Simulation summary

tetragonal In<sub>2</sub>Rh in P4/mmm, cell parameters taken from CoIn<sub>2</sub> by PBEsol (remark: without LO-TO splitting) => top zone-centre optical mode 268 cm-1